Calculated properties

In-Ga-Zn oxide (amorphous, 1:2:1 metal atomic ratio), O atom (bonded to 1 In, 2 Ga and 1 Zn; 3.43 Å from the defect) at interstitial H (charge +1; as a hydroxyl; nearest metals Ga at 2.3 Å, In at 2.6 Å, Ga at 2.8 Å, Ga at 2.8 Å and Ga at 2.9 Å); DFT (r2SCAN) (remark: not checked against measurements; a learned potential made the glass; without the cell's charged background, about 0.2 eV higher per unit of positive charge; with the core hole its sign may differ); initial-state chemical shift of the O 1s binding energy from its mean in the defect-free film 0.92 eV; O 1s binding energy shift in the initial-state approximation, relative to the same atom without the defect 0.22 eV
surface decomposition of CHCHN* to C2H2* + N* on the Al termination of NiAl(100); r2SCAN+rVV10//rev-vdW-DF2 (remark: not checked against measurements); ΔE of reaction with adsorbates at infinite separation -0.17 eV
fluorinated monoclinic HfO2(-111), with 18.3 F per nm², one impact of a neutral 25 eV Ar atom, incident along the normal, on a line that passes 1.88 Å from F 1.8 Å above the top and 1.18 Å from F 1.2 Å above the top, slab at 0 K; r2SCAN molecular dynamics (remark: not checked against measurements; one trajectory, not a mean); θ_out of reflected Ar w.r.t. the surface normal 16 degrees; total scattering angle of reflected Ar with respect to the incident beam direction 164 degrees
θ-Al2O3, complex formed by an aluminum vacancy and an interstitial hydrogen atom, +1 charge state, spin-3/2, at the Al site with 4 O neighbors at an average distance of 1.77 Å, near-Cs symmetry; r2SCAN on HSE06 geometries; integrated spin density summed over all Al sites -0.06 electrons; integrated spin density summed over all H sites 0.00 electrons; integrated spin density summed over all O sites 3.06 electrons
amorphous In-Ga-Zn oxide (In:Ga:Zn = 2:1:3), O atom (bonded to 1 Ga and 3 Zn; 3.01 Å from the defect) at an O vacancy holding one H (charge +1; as H on metal; the missing O was bonded to 2 In, 1 Ga and 1 Zn; nearest metals Ga at 1.7 Å, In at 2.2 Å, In at 2.5 Å, Zn at 2.5 Å and Ga at 3.2 Å); DFT (r2SCAN) (remark: such values missed their lab check; a learned potential made the glass); NQCC C_Q for ¹⁷O -3.43 MHz; quadrupole asymmetry parameter η 0.35
Ru(0001)-(2×2) with 0.25 ML of O in hcp sites, C atom (bonded to 3 H and C; one of 6 alike) of intact adsorbed SiH2(NHtBu)2, areal coverage of 0.57 per square nanometer; r2SCAN ΔSCF on r2SCAN+rVV10 geometries (remark: its lab check passed, but had no case like this; at best metastable, as a reacted form is lower); C 1s binding energy (referenced to the Fermi level, calibrated to one measured line) 284.33 eV
Si0.5Ge0.5(100)-(2×1), with one H on each dimer atom, surface Si atom (bonded to H, 2 Si and Ge, and to B of the adsorbate; 0.2 Å below the adsorbate-free surface's top heavy atom) beside intact adsorbed BH3, coverage 0.82 per nm²; r2SCAN on r2SCAN+rVV10 geometries (remark: one random arrangement of the alloy); Q_Bader of Si (ground state) 0.58 e; Bader atomic charge q(Si) in the core-hole final state, hole charge counted -0.51 e
H-passivated Ge(111) surface with one H bonded to each top-layer Ge, band of the Ge-H stretch of GeH bonded to three Ge (5 modes per cell) at the reacting site before the step Ge-H* + MoO2Cl2 → Ge-MoO2Cl* + HCl, cell area 1.2 nm²; r2SCAN+rVV10 (remark: not checked against measurements); infrared intensity per cell for polarization perpendicular to the surface 130 km/mol
BSG dielectric containing four boron atoms per 15 silicon atoms (represented by Si30B8O72), one H2O molecule; transition-state theory on rev-vdW-DF2 on r2SCAN+rVV10 geometries (remark: not checked against measurements; the glass is a bond-switching model; uncertain by an order of magnitude or more; a real film may be far more permeable; in some cells what the saddle joins is unconfirmed, or the barrier is only a lower bound for its path, or a lower path may be missing); common logarithm of the infinite-dilution permeability in mol m⁻¹ s⁻¹ Pa⁻¹ at T = 200 °C (median of 5 supercells) -19.6; common logarithm of the infinite-dilution permeability in mol m⁻¹ s⁻¹ Pa⁻¹ at T = 400 °C (median of 5 supercells) -18.5; common logarithm of the infinite-dilution permeability in mol m⁻¹ s⁻¹ Pa⁻¹ at T = 900 °C (median of 5 supercells) -17.3
ordered In0.25Al0.75As [No. 215], substitutional potassium on the aluminum site, ordered phase of the alloy, optimal growth conditions for incorporation, chemical potentials of -1.18 eV (K) and -1.1 eV (Al) relative to their elemental references; r2SCAN with HSE06 band edges + a polaron self-interaction correction (remark: not converged with the cell's size; not checked against measurements); E_form at the VBM (q = -1) 4.26 eV; formation energy for E_F in the middle of the band gap 3.19 eV
GaN [No. 216], shear plane (111), shear direction [1-10], remaining stresses zero; DFT (r2SCAN) (remark: on a coarse k-mesh that may miss the band edges); bandgap at the r2SCAN peak stress 1.42 eV
Co at the Σ5(001) twist GB in fcc Ir, taking the place of iridium atoms, 1.35 solute atoms per square nanometre; DFT (LDA) (remark: the functionals differ on the solute's moment); magnetic moment at the Co solute site 0.67 Bohr magnetons
a-GaZnO (Ga:Zn = 1:2), O atom (of a hydroxyl; neighbours Zn at 2.00 Å (which has 5 O), Zn at 2.03 Å (4 O); H at 0.974 Å; 0.97 Å from the defect) at interstitial H (charge -1; as a hydroxyl; nearest metals Zn at 2.4 Å, Zn at 2.4 Å, Zn at 2.7 Å, Zn at 2.9 Å and Ga at 3.3 Å); HSE06 ΔSCF on r2SCAN geometries (remark: a learned potential made the glass; metals trap two of the electrons, and in HSE06 such forms are almost never as stable as charge +1; includes a lasting rearrangement of the glass; without the cell's charged background, about 0.2 eV higher per unit of positive charge); E_B(O 1s) − ⟨E_B(O 1s, defect-free film)⟩ 0.21 eV
the gas-phase dissociative ionization e⁻ + Nb(iPr)Cl4 → NbCl4 + iPr⁺ + 2 e⁻; r2SCAN-D4//ωB97X-D3(BJ) (remark: not checked against measurements); 0 K thermochemical threshold energy 8.79 eV
N2O* → N2* + O* on Rh(111) with 9.9 × 10¹⁴ O atoms/cm² present beforehand, surface cell area 1.01 nm²; rev-vdW-DF2 (remark: this method missed its lab check on clean surfaces' barriers; the barrier may be far too high, as the path may not begin at the reactant's lowest pose; the layer rearranges into a higher form than its reference, and a lower one may exist; the search may have missed a lower arrangement of the layer); activation energy from the adsorbed reactant 1.06 eV; energy of the activated complex relative to the reactant in the gas phase 0.84 eV
P [No. 64], black-phosphorus type, lattice parameters a < c < b, tensile strain along [100] with other stresses relaxed; r2SCAN+rVV10 (remark: not checked against measurements; in r2SCAN+rVV10 an instability sets in before the peak); engineering strain at the peak of the tensile stress–strain curve 25 %
polar orthorhombic (Pca21) Hf0.5Zr0.5O2 with La on 6.25% of the cation sites and Ta on 6.25% of the cation sites, (001) film at +2% biaxial strain, one quasi-random Hf14Zr14La2Ta2O64 cell, uniform polarization reversal with the polar and spacer layers swapping roles; HSE06 on r2SCAN+rVV10 geometries; theoretical E_g (at the transition state) 5.43 eV
In-Ga-Zn oxide (amorphous, 4:1:1 metal atomic ratio), random O atom, undefected; r2SCAN with a full core hole (remark: such values missed their lab check; a learned potential made the glass); normalized first moment of the O K-edge XAS (528 to 548 eV, 1 eV broadening, aligned to the measured ZnO peak), averaged across the 3 sites with bonds to 2 In and 2 Zn 538.36 eV; 6-site mean of the normalised first moment M_1/M_0 of the O K-edge XAS for absorbers bonded to 3 In (528–548 eV integration window, 1 eV broadening, calibrated against the measured ZnO peak) 538.09 eV; normalized first moment of the O K-edge XAS (528 to 548 eV, 1 eV broadening, aligned to the measured ZnO peak), averaged across the 4 sites with bonds to 3 In and 1 Ga 538.49 eV; normalized first moment of the O K-edge XAS (528 to 548 eV, 1 eV broadening, aligned to the measured ZnO peak), averaged across the 12 sites with bonds to 3 In and 1 Zn 538.25 eV; 8-site mean of the normalised first moment M_1/M_0 of the O K-edge XAS for absorbers bonded to 4 In (528–548 eV integration window, 1 eV broadening, calibrated against the measured ZnO peak) 538.12 eV; O K-edge XAS centroid (528–548 eV, 1 eV broadening, calibrated to the measured ZnO peak, averaged over the 3 O sites bonded to 1 In, 1 Ga and 1 Zn) 538.66 eV
aqueous conversion of [Y(C2H3O2)2(H2O)5]⁺ (tricapped trigonal prismatic, singlet, ligand bound by 4 carboxyl O) to [Y(C2H3O2)2(H2O)7]⁺ (tricapped trigonal prismatic, singlet, ligand bound by 2 carboxyl O), balanced by liquid water; ligand, in any protonation state: acetate; r2SCAN-D4/SMD//B3LYP-D4 with no outer waters (remark: not checked against measurements); standard Gibbs energy change at 25 °C 21.9 kJ/mol
4H-SiC [No. 186], complex formed by antisite silicon on the carbon sublattice and an interstitial fluorine atom, ground-state structure at each charge state q; DD-r2SCAN (remark: not checked against measurements); Ω_rel for q = +3 with E_F at the valence-band maximum 17.2 Å3; Ω_rel for q = +3 with E_F at the conduction-band minimum 18.6 Å3; strain derivative of the defect formation energy, dE_f/dε, for biaxial tension in the (001) plane, q = +3, E_F at the VBM -756 meV/%; strain derivative of the defect formation energy for uniaxial stress along [100] (tensile strain positive), charge state +3, E_F at the VBM, minimum over defect orientations -319 meV/%; max ∂E_form/∂ε for [100] uniaxial stress, tension positive, maximum taken over orientations, charge state q = +3, ε_F = VBM -267 meV/%
gaseous Ru(hfac)(CO)2, name: dicarbonyl(hexafluoroacetylacetonato)ruthenium; ωB97M-V//ωB97X-D3(BJ) (remark: not checked against measurements); adiabatic electron affinity EA_ad 2.41 eV
the aqueous cleavage of the Si-Si bond of SiH(SiH3)F-SiH3 (a cluster model of silicon) by water (helped by NH3), 3 further explicit waters, etchant at 1 mol/L, associative path; ωB97M-V/SMD//B3LYP-D4 (remark: this method missed its lab check); Gibbs energy change ΔG for forming the prereaction complex from the separated reactants at 25 °C 20.7 kJ/mol; ΔG at 25 °C from the separated reactants to the first transition state (Si–O bond formation with hydrogen transfer) 25.4 kJ/mol; Gibbs free energy of the intermediate (adduct) relative to the separated reactants at 25 °C 17.1 kJ/mol; ΔG(separated reactants → TS2) at 25 °C (H transfer with Si–Si bond breaking) 47.6 kJ/mol; G_rel of the product complex (25 °C, reference: infinitely separated reactants) -88.8 kJ/mol
a-InZnO (In:Zn = 5:1), O atom (bonded to 3 In and 1 Zn; to 3 In without the defect; 2.89 Å from the defect) at interstitial H (charge -1; as a hydroxyl; nearest metals In at 2.7 Å, In at 2.7 Å, In at 2.9 Å, In at 3.3 Å and In at 3.3 Å); LAK on r2SCAN geometries (remark: such values missed their lab check; a learned potential made the glass; metals trap two of the electrons, and in HSE06 such forms are almost never as stable as charge +1; includes a lasting rearrangement of the glass); NQCC C_Q for ¹⁷O -3.25 MHz
Cu [No. 225], decohesion at a (100) layer of lithium atoms substituting for copper, Γ_Li = 3.92 nm⁻² (1 per 4 primitive 2D cells), cell charge q = 0, cleaved between atomic planes spaced by 1.79 Å; DFT (r2SCAN); rigid-body separation energy E_sep at a crack opening of 2.2 Å 2.876 J m-2; ideal work of separation (rigid, fully separated) 3.224 J m-2
dissociation of adsorbed SiCl2OH into adsorbed SiCl2 and OH on the Si-terminated Mo5Si3(110) surface; rev-vdW-DF2 (remark: not checked against measurements); ΔE of reaction with adsorbates at infinite separation 0.04 eV
α-quartz SiO2, substitutional osmium on the silicon site, charge -1, spin 3/2, about C2 symmetry, nucleus: O with 2 Si at 1.61 Å, 4.44 Å from the atom with the most spin, mean of 2 alike; PBEsol on HSE06 geometries; isotropic hyperfine interaction with the oxygen-17 nucleus -0.40 MHz; axial component of the ¹⁷O hyperfine tensor, (A∥ − A_iso)/2 -0.16 MHz; ¹⁷O C_Q -5.21 MHz; spin density integrated over the atom's Voronoi cell 0.002 electrons
bare wurtzite ZnO(10-10), F atom (in FN; bonded to N) of reacted NF3 (split into FN (on O) and 2 × F (on Zn)), coverage 0.75 per nm²; HSE06 ΔSCF on r2SCAN+rVV10 geometries (remark: not checked against measurements; other products may be lower; less sure, as electrons probably drifted into a level that the hole pulls down); F 1s binding energy shift relative to F bonded to N in gas-phase NF3 -3.88 eV
monoclinic ZrO2 [P21/c], Cl on O's site next to interstitial H, charge +1, spin 1/2, on the O site with 3 Zr at a mean 2.09 Å, about C1 symmetry, nucleus: O with 1 H at 0.97 Å and 3 Zr at 2.21 to 2.27 Å, 2.27 Å from the atom with the most spin; r2SCAN on HSE06 geometries (remark: this charge is never the stable one; in a test radical the isotropic part was over 25% off the all-electron value); isotropic hyperfine interaction with the oxygen-17 nucleus -1.28 MHz; axial component of the ¹⁷O hyperfine tensor, (A∥ − A_iso)/2 -1.88 MHz
h-BN [No. 194], complex formed by substitutional oxygen on the nitrogen site and substitutional silicon on the boron site, at the measured lattice, charge -1, spin 1/2, about C1 symmetry, nucleus: Si with 2 N at 1.76 to 1.78 Å, part of the defect and with the most spin; r2SCAN on HSE06 geometries (remark: this charge is never the stable one); spin density integrated over the atom's Voronoi cell 0.485 electrons
bilayer of GaSe-type Ga2SSe (Se-Ga-Ga-S from the bottom) on GaSe sliding from AbbA BaaB to AbbA CbbC stacking, registry given bottom first, anions in caps, strained to a shared lattice constant a; r2SCAN+rVV10 (remark: not checked against measurements); unit cell length a 3.706 Å; in-plane strain ε_xx = ε_yy of the GaSe layer -1.19 %; biaxial strain of the GaSe-type Ga2SSe (Se-Ga-Ga-S from the bottom) layer 1.15 %; magnitude of the electrostatic potential step across a lone GaSe-type Ga2SSe layer on this lattice 0.219 V; change in the electrostatic potential discontinuity, top-side minus bottom-side vacuum 0.2 mV; 2D switchable OOP polarization (half the absolute change in dipole moment per area) 0.001 pC/m
clean Co(0001), ordered monolayer of the sulfonic acid C10H5F17O3S (R-SO3H → RSO3* + ½ H2, R = 1H,1H,2H,2H-perfluorodecyl), Γ = 3.81 molecules nm⁻², 2/cell; r2SCAN+rVV10 on rev-vdW-DF2 geometries (remark: this kind of calculation missed its lab check; such changes were mostly too negative); work function change upon coating -0.57 eV
Nb2N [No. 162], bound F–vacancy pair, with the vacancy on the Nb site,, 3 Nb and 3 N around the F atom, energy to form the vacancy counted, F2 gas as the F source, removed Nb placed in a pure Nb reservoir; DFT (r2SCAN) (remark: not checked against measurements); heat of solution without zero-point correction -0.30 eV; heat of solution with zero-point correction -0.27 eV